Calculated properties

[PBEsol + Boltzmann transport with a constant mean free path] HfMo2 [P6_3/mmc, no. 194], r2SCAN structure (remark: the same calculation in r2SCAN missed its lab check): ordinary RH at 295 K (H ∥ a, low-field limit, negative if electron-like) = -1.35 ×10⁻¹⁰ m³/C, ordinary weak-field Hall coefficient at 295 K with the field along the c axis (negative for electron-like carriers) = 5.30 ×10⁻¹⁰ m³/C, low-field ordinary Hall constant at 295 K, averaged over field directions (positive if hole-like) = 0.863 ×10⁻¹⁰ m³/C